Simulation summary

- Mo6IrPt (Pm-3), neutral Ir vacancy, 32-site supercell, all Δμ = 0 relative to the elemental phases: PET-OMat-S (machine-learned potential) E_form 3.4 eV
- ScHfRhZn (F-43m), neutral Rh vacancy, 32-site supercell, all Δμ = 0 relative to the elemental phases: r²SCAN-L (remark: doubtful: it includes the strain energy of another functional's geometry) E_form 2.9 eV
- In5GaTeSe5 (P3m1), neutral In vacancy (site 1 of 5), 36-atom cell, from the pure elements: r²SCAN+D3(BJ) E_form 2.1 eV
- ZnGa2GeO6 (P-3m1), neutral Ge-on-Ga antisite defect, 40-site supercell, all Δμ = 0 relative to the elemental phases: r²SCAN+D3(BJ) E_form 2.0 eV
- CaYPd6 (P-6m2), neutral Y interstitial, 24-atom cell, from the pure elements: PET-MAD-S 1.6 (machine-learned potential) (remark: doubtful: the cell, or its vacuum, may be too small for this result) E_form 1.8 eV
- MgAgF4 (P21/c), neutral Ag vacancy, 24-atom cell, from the pure elements: r²SCAN-L (remark: doubtful: it includes the strain energy of another functional's geometry) E_form 3.2 eV
- HfZrAl4 (F-43m), neutral Zr vacancy, 24-atom cell, from the pure elements: rVV10 (remark: doubtful: it includes the strain energy of another functional's geometry) E_form 2.9 eV
- CuIn2S2Se2 (C2), neutral S vacancy, 35-site supercell, all Δμ = 0 relative to the elemental phases: GGA-PBEsol E_form 1.1 eV
- Sc3AgIn2 (P4/mmm), neutral N interstitial, 24-site supercell, all Δμ = 0 relative to the elemental phases: r²SCAN E_form -2.0 eV
- K3ZnF6 (I4/m), neutral Li interstitial, 30-site supercell, all Δμ = 0 relative to the elemental phases: SevenNet-l3i5 (machine-learned potential) E_form -5.4 eV
- InGa2Al2P5 (Cm), neutral Ga vacancy (site 1 of 2), 30-site supercell, all Δμ = 0 relative to the elemental phases: r²SCAN+D4 (remark: doubtful: it includes the strain energy of another functional's geometry) E_form 5.3 eV
- La2Cu3Ge (Fmmm), neutral La vacancy (next to 8 Cu and 4 Ge), 36-atom cell, from the pure elements: PET-OMat-S (machine-learned potential) E_form 3.3 eV
- Ga8Te3Se4S (Pm), neutral S-on-Te antisite (site 2 of 3), 32-atom cell, from the pure elements: LDA (remark: doubtful: it includes the strain energy of another functional's geometry) E_form -0.7 eV
- Th2Pd2In (P4/mbm), neutral Th-on-Pd antisite defect, 30-site supercell, all Δμ = 0 relative to the elemental phases: HSE (remark: doubtful: it includes the strain energy of another functional's geometry) E_form 4.3 eV
- InGa3P3Sb (Pm), neutral Ga vacancy (next to 4 P), 32-site supercell, all Δμ = 0 relative to the elemental phases: r²SCAN+rVV10 (remark: doubtful: it includes the strain energy of another functional's geometry) E_form 3.9 eV
- Zr4ZnGa (I422), neutral Zr interstitial, 24-site supercell, all Δμ = 0 relative to the elemental phases: GGA-PBEsol E_form 3.8 eV
- CdHg2Zn3Te6 (Pm), neutral Cd-on-Te antisite defect (site 1 of 6), 24-site supercell, all Δμ = 0 relative to the elemental phases: MACE-MPA-0 (machine-learned potential) E_form 1.7 eV
- W2MoAl3N6 (P3m1), neutral W vacancy (site 1 of 2), 48-site supercell, all Δμ = 0 relative to the elemental phases: HSE (remark: doubtful: it includes the strain energy of another functional's geometry) E_form 1.9 eV
- Y5Zr3N8 (R-3m), neutral Y vacancy (site 2 of 3), 32-site supercell, all Δμ = 0 relative to the elemental phases: SevenNet-0 (machine-learned potential) E_form 4.0 eV
- ScGa3Al2N6 (R3), neutral Ga interstitial, 48-site supercell, all Δμ = 0 relative to the elemental phases: HSE (remark: doubtful: it includes the strain energy of another functional's geometry) E_form 7.8 eV
- Na2H4AlO4Cl (P4/nmm), neutral Cl interstitial, 48-atom cell, from the pure elements: GGA-PBEsol E_form 1.9 eV
- GaB2As2Sb (Cm), neutral As vacancy, 30-site supercell, all Δμ = 0 relative to the elemental phases: LDA (remark: doubtful: it includes the strain energy of another functional's geometry) E_form 0.8 eV
- Mg3CdSn2O8 (Imm2), neutral O vacancy (next to 1 Cd, 1 Mg and 2 Sn), 28-site supercell, all Δμ = 0 relative to the elemental phases: r²SCAN E_form 4.2 eV
- La2GaAl7 (P-4m2), neutral Al vacancy (site 2 of 5), 30-site supercell, all Δμ = 0 relative to the elemental phases: PET-MAD-S 1.6 (machine-learned potential) E_form 0.9 eV